First-principles data

crystal	system	method	remark	¹³C isotropic hyperfine parameter a<sub>iso</sub> [MHz]	dipolar ¹³C hyperfine coupling constant T (A∥ = a<sub>iso</sub> + 2T) [MHz]	atomic spin population (Voronoi partitioning) [electrons]
cubic diamond (C)	Ge-C pair (Ge<sub>C</sub>–C<sub>i</sub>), charge -1, spin 1/2, about Cs symmetry, nucleus: C with 4 C at 1.50 to 1.56 Å, 2.17 Å from the atom with the most spin, mean of 2 alike	PBEsol on HSE06 geometries	-	40.9	3.54	0.034
4H-CSi	Pt-on-Si substitution (Pt<sub>Si</sub>), 4H polytype, charge -2, spin 1, on the hexagonal site of Si, about C3v symmetry, nucleus: C with 3 Si at 1.82 to 1.83 Å and 1 Pt at 2.09 Å, 2.09 Å from the atom with the most spin, mean of 3 alike	PBEsol on HSE06 geometries	the ground state is unsure; a mean over unlike nuclei or directions	7.71	7.68	0.204